r2SCAN meta-GGA predicts that AuAsO₄ in C2/c has a density of 6.04 g/cc, an energy above the lowest-energy combination of other phases of -42 meV/atom and a cohesive energy E_c of 3.70 eV atom⁻¹.
r2SCAN meta-GGA predicts that In₂Bi₅O₁₂ in C2/m has a density of 8.86 g/cc, an energy above the lowest-energy combination of other phases of 85 meV/atom, a cohesive energy E_c of 3.92 eV atom⁻¹ and an electronic density of states at the Fermi level N(E_F) of 0.22 per eV per atom.
r2SCAN+rVV10 predicts that CdBeS2 in I-42d has a density of 4.09 g/cc, an energy above the lowest-energy combination of other phases of 28 meV/atom and a cohesive energy E_c of 3.82 eV atom⁻¹.
r2SCAN meta-GGA gives Hf₃Y₅N₈ in R3̄m a density of 8.54 g/cc, an energy above the lowest-energy combination of other phases of 7 meV/atom, a cohesive energy E_c of 6.85 eV atom⁻¹ and an electronic density of states at the Fermi level N(E_F) of 0.20 per eV per atom.
r2SCAN+rVV10 predicts that NbScSr₂O₆ in P2₁/c has a density of 5.23 g/cc, an energy above the lowest-energy combination of other phases of -68 meV/atom and a cohesive energy E_c of 6.68 eV atom⁻¹.
r2SCAN+rVV10 predicts that Zn3BeS4 in I-42m has a density of 3.85 g/cc, an energy above the lowest-energy combination of other phases of 10 meV/atom and a cohesive energy E_c of 3.67 eV atom⁻¹.
Experimentally, LiBeAs (P4/nmm) has a density of 3.41 g/cm³ (ZrSiS type, single crystal). r2SCAN meta-GGA gives LiBeAs in P4/nmm a density of 3.49 g/cc, an energy above the lowest-energy combination of other phases of -113 meV/atom and a cohesive energy E_c of 3.33 eV atom⁻¹.
r2SCAN meta-GGA gives AlAgSiTe₄ in I4̄ a density of 5.13 g/cc, an energy above the lowest-energy combination of other phases of 2 meV/atom and a cohesive energy E_c of 3.18 eV atom⁻¹.
r2SCAN meta-GGA gives tetragonal trirutile Ta₂CrO₆ a density of 8.44 g/cc, an energy above the lowest-energy combination of other phases of 16 meV/atom and a cohesive energy E_c of 6.90 eV atom⁻¹.
r2SCAN+U gives NiBaTeO₆ in P312 a density of 5.40 g/cc and an energy above the lowest-energy combination of other phases of 14 meV/atom.
r2SCAN meta-GGA predicts that MAX-phase Hf₂GeC has a density of 11.60 g/cc, an energy above the lowest-energy combination of other phases of 24 meV/atom, a cohesive energy E_c of 6.99 eV atom⁻¹ and an electronic density of states at the Fermi level N(E_F) of 0.35 per eV per atom.
r2SCAN+rVV10 gives BiSr₂RbO₅ in P2₁/c a density of 5.79 g/cc, an energy above the lowest-energy combination of other phases of 122 meV/atom and a cohesive energy E_c of 4.44 eV atom⁻¹.
r2SCAN+rVV10 gives InCoLa₄ in C2/m a density of 6.88 g/cc, an energy above the lowest-energy combination of other phases of 27 meV/atom, a cohesive energy E_c of 4.35 eV atom⁻¹ and an electronic density of states at the Fermi level N(E_F) of 0.84 per eV per atom.
r2SCAN meta-GGA gives Ho3Cu6Sn5 in Immm a density of 9.16 g/cc, an energy above the lowest-energy combination of other phases of 27 meV/atom and an electronic density of states at the Fermi level N(E_F) of 0.26 per eV per atom.
Experiment gives GaSb (F-43m) a density of 5.61 g/cm³ (300 K). Experiment gives GaSb (zincblende, F-43m) a cohesive energy of 3.03 eV per atom (heat of atomization at 298 K, from thermochemical data). r2SCAN meta-GGA predicts that GaSb in I4/mmm has a density of 6.71 g/cc, an energy above the lowest-energy combination of other phases of 315 meV/atom, a cohesive energy E_c of 2.61 eV atom⁻¹ and an electronic density of states at the Fermi level N(E_F) of 0.49 per eV per atom.
r2SCAN+U predicts that V₁₀Ca₃O₂₅ in P1 has a density of 3.56 g/cc and an energy above the lowest-energy combination of other phases of 56 meV/atom.
Measurements on HfB (Pnma) find a density of 12.19 g/cm³ (orthorhombic, theoretical density). r2SCAN meta-GGA gives B27 hafnium monoboride a density of 12.17 g/cc, an energy above the lowest-energy combination of other phases of 15 meV/atom and an electronic density of states at the Fermi level N(E_F) of 0.37 per eV per atom.
When Tl3AsS3 (ellisite, R3m) is measured, the density is 7.04 g/cm³ (X-ray density, X-ray diffraction). r2SCAN+rVV10 gives Tl₃AsS₃ in Cm a density of 6.45 g/cc, an energy above the lowest-energy combination of other phases of 340 meV/atom, a cohesive energy E_c of 2.82 eV atom⁻¹ and an electronic density of states at the Fermi level N(E_F) of 0.02 per eV per atom.
rev-vdW-DF2 gives Li2ZrF6 in P-31m a density of 3.61 g/cc and an energy above the lowest-energy combination of other phases of -20 meV/atom.
r2SCAN meta-GGA gives Mg2CoNb2O8 in C2/c a density of 4.89 g/cc, an energy above the lowest-energy combination of other phases of 36 meV/atom and a cohesive energy E_c of 6.05 eV atom⁻¹.
r2SCAN+rVV10 predicts that Sn₂Ti₃O₁₀ in Cmm2 has a density of 5.44 g/cc, an energy above the lowest-energy combination of other phases of 32 meV/atom and a cohesive energy E_c of 6.12 eV atom⁻¹.
r2SCAN+U gives Mn₆Li₅O₁₂ in P1 a density of 4.20 g/cc and an energy above the lowest-energy combination of other phases of 38 meV/atom.
r2SCAN meta-GGA predicts that spinel zinc indate in Fd3̄m has a density of 6.71 g/cc, an energy above the lowest-energy combination of other phases of 33 meV/atom and a cohesive energy E_c of 4.28 eV atom⁻¹.
r2SCAN meta-GGA predicts that sodium orthotitanate (Na₄TiO₄) in P1̄ has a density of 2.70 g/cc, an energy above the lowest-energy combination of other phases of -63 meV/atom and a cohesive energy E_c of 4.57 eV atom⁻¹.
r2SCAN meta-GGA predicts that Sc₄Sr₃O₉ in R32 has a density of 4.45 g/cc, an energy above the lowest-energy combination of other phases of 40 meV/atom and a cohesive energy E_c of 6.46 eV atom⁻¹.
r2SCAN meta-GGA predicts that LaCa₂N in P4/nmm has a density of 3.31 g/cc, an energy above the lowest-energy combination of other phases of 38 meV/atom, a cohesive energy E_c of 3.95 eV atom⁻¹ and an electronic density of states at the Fermi level N(E_F) of 0.59 per eV per atom.
Measurements on AgInSnS4 (cubic, Fd-3m) find a density of 4.91 g/cm³. r2SCAN meta-GGA gives AgInSnS4 in P4122 a density of 4.92 g/cc, an energy above the lowest-energy combination of other phases of -24 meV/atom and a cohesive energy E_c of 3.47 eV atom⁻¹.
Measurements on Ti3AlC2 (P63/mmc) find a density of 4.21 g/cm³. r2SCAN+rVV10 predicts that Ti3AlC2 in P63/mmc has a density of 4.28 g/cc, an energy above the lowest-energy combination of other phases of -9 meV/atom, a cohesive energy E_c of 6.55 eV atom⁻¹ and an electronic density of states at the Fermi level N(E_F) of 0.28 per eV per atom.
In experiments on LiNbO3 (trigonal, R3c), the density is 4.64 g/cm³ (X-ray density). optB86b-vdW predicts that ilmenite lithium niobate has a density of 4.41 g/cc and an energy above the lowest-energy combination of other phases of 26 meV/atom.
r2SCAN meta-GGA gives Ru₂LaP₂ in I4/mmm a density of 7.52 g/cc, an energy above the lowest-energy combination of other phases of -86 meV/atom, a cohesive energy E_c of 5.81 eV atom⁻¹ and an electronic density of states at the Fermi level N(E_F) of 0.55 per eV per atom.
r2SCAN meta-GGA gives Zr₃InN₂ in P6₃/mmc a density of 7.39 g/cc, an energy above the lowest-energy combination of other phases of 26 meV/atom, a cohesive energy E_c of 6.28 eV atom⁻¹ and an electronic density of states at the Fermi level N(E_F) of 0.48 per eV per atom.
r2SCAN meta-GGA gives CuSrGe₃ in I4mm a density of 6.15 g/cc, an energy above the lowest-energy combination of other phases of 42 meV/atom, a cohesive energy E_c of 3.80 eV atom⁻¹ and an electronic density of states at the Fermi level N(E_F) of 0.20 per eV per atom.